We ran PBEsol (partly with r2SCAN force constants) + T-matrix and Boltzmann transport on the point defect Hᵢ in 4H-silicon carbide in P6₃mc (4H polytype, -1 charge state, defect concentration 1×10²⁰ cm⁻³, free-carrier scattering neglected, RTA at 300 K) (remark: the same calculation in r2SCAN missed its lab check on dopants that give free carriers; the defect's scattering is probably a little low) and found that its phonon frequency at 50% thermal conductivity accumulation is 3.8 THz and its phonon mean free path (MFP) at which cumulative κ reaches 50% of the total is 980 nm.